Computed values

VMo2S4 [C2/c] by r²SCAN => gap slope with pressure -37.9 meV/GPa, calculated gap slope with log volume 3.78 eV, calculated least direct gap slope with log volume 3.70 eV, log moment slope with log volume 0.81, hydrostatic bulk modulus 99.8 GPa
Sr4OF6 [P4_2/nmc] by r²SCAN => gap slope with pressure 54.5 meV/GPa, calculated gap slope with log volume -3.82 eV, calculated least direct gap slope with log volume -3.82 eV, hydrostatic bulk modulus 70.2 GPa
RuGe2 [C2/m] by r²SCAN => gap slope with pressure 6.7 meV/GPa, calculated gap slope with log volume -0.96 eV, calculated least direct gap slope with log volume -2.05 eV, hydrostatic bulk modulus 143 GPa
K3Sb2(NO3)2F7 [C2/m] by r²SCAN => gap slope with pressure 20.0 meV/GPa, calculated gap slope with log volume -0.52 eV, calculated least direct gap slope with log volume -0.09 eV, hydrostatic bulk modulus 25.8 GPa
La6CrSn2S14 [P1] by r²SCAN => gap slope with pressure -7.6 meV/GPa, calculated gap slope with log volume 0.44 eV, calculated least direct gap slope with log volume 0.24 eV, log moment slope with log volume 0.06, hydrostatic bulk modulus 57.7 GPa
BiCuP2Se6 [R-3] by r2SCAN+rVV10 => gap slope with pressure -9.9 meV/GPa, calculated gap slope with log volume 0.23 eV, calculated least direct gap slope with log volume 0.02 eV, hydrostatic bulk modulus 22.9 GPa
CoGa2GeO6 [C2/c] by r2SCAN+U => gap slope with pressure 16.5 meV/GPa, calculated gap slope with log volume -3.05 eV, calculated least direct gap slope with log volume -3.08 eV, log moment slope with log volume 0.01, hydrostatic bulk modulus 185 GPa
BaGaGeH [P3m1] by r²SCAN => gap slope with pressure 101 meV/GPa, calculated gap slope with log volume -4.82 eV, calculated least direct gap slope with log volume -4.82 eV, hydrostatic bulk modulus 47.8 GPa
6H-TlNiF3 by r2SCAN+U => gap slope with pressure -5.1 meV/GPa, calculated gap slope with log volume 0.38 eV, calculated least direct gap slope with log volume 0.42 eV, log moment slope with log volume 0.04, hydrostatic bulk modulus 74.5 GPa
RbIO2F2 [Pca21] by r²SCAN => gap slope with pressure -127 meV/GPa, calculated gap slope with log volume 2.75 eV, calculated least direct gap slope with log volume 2.90 eV, hydrostatic bulk modulus 21.7 GPa
Ca2AlRhO5 [Cmc2_1] by r²SCAN => gap slope with pressure 12.4 meV/GPa, calculated gap slope with log volume -1.37 eV, calculated least direct gap slope with log volume -1.60 eV, hydrostatic bulk modulus 110 GPa
Ba2PtZrO6 [Fm-3m] by r²SCAN => gap slope with pressure 26.5 meV/GPa, calculated gap slope with log volume -4.62 eV, calculated least direct gap slope with log volume -4.61 eV, hydrostatic bulk modulus 174 GPa
chalcopyrite MgSiAs2 [I-42d] by r²SCAN => gap slope with pressure -42.3 meV/GPa, calculated gap slope with log volume 2.76 eV, calculated least direct gap slope with log volume 2.76 eV, hydrostatic bulk modulus 65.2 GPa
TiV7O12 [P1] by r2SCAN+U => gap slope with pressure -4.6 meV/GPa, calculated gap slope with log volume 1.01 eV, log moment slope with log volume 0.29, hydrostatic bulk modulus 217 GPa
MoO3 [P6_3/m] by r²SCAN => gap slope with pressure -33.7 meV/GPa, calculated gap slope with log volume 1.07 eV, calculated least direct gap slope with log volume 0.82 eV, hydrostatic bulk modulus 31.8 GPa
SrYO(BO3) [Pnma] by r²SCAN => gap slope with pressure 43.0 meV/GPa, calculated gap slope with log volume -4.36 eV, hydrostatic bulk modulus 101 GPa